| compound | space group | system | functional | result |
|---|---|---|---|---|
| In2TeP | Imma | external pressure of 2 GPa | r²SCAN+D3(BJ) | lattice parameter a 6.904 Å; lattice parameter b 7.060 Å; lattice constant c 8.307 Å; calculated density 6.369 g cm⁻³; mean NN distance 2.745 Å; shortest P–X distance (X in the first shell) 2.679 Å |
| monoclinic BaBiO3 | C2/m | -0.5% uniaxial strain along [010] | PBE | E(ε) − E(0) 0.179 meV atom⁻¹; uniaxial stress (tension positive) -0.663 GPa |
| BaSrHf2O6 | P4/mmm | - | PBEsol | volume per atom 14.2 Å³ per atom |
| Rb4KNaAu2O2 | P4/mmm | -3% isotropic strain within the (001) plane | CHGNet 0.3.0 (machine-learned potential) | volume per atom 30.5 Å³ per atom |